{"formula": "C3 Fe6 N2", "sg": "R-3m", "case": "under 6 GPa", "xc": "PBEsol", "lattice parameter a [Å]": 3.156, "cell parameter along the c axis [Å]": 33.34, "crystal density [g cm⁻³]": 6.911, "avg. NN distance r_NN [Å]": 1.815}
{"formula": "vanadium germanide VGe₂", "sg": "I4/mmm", "xc": "r2SCAN", "electronic DOS in a window of about ±0.2 eV centered on the Fermi energy [states/eV per atom]": 0.410, "Fermi-surface average of v_F [10⁵ m/s]": 5.156, "VRH shear modulus G [GPa]": 114.5, "polycrystalline Young's modulus (Hill) [GPa]": 271.8, "second-order elastic constant C11 [GPa]": 231.2, "second-order elastic constant C12 [GPa]": 121.8}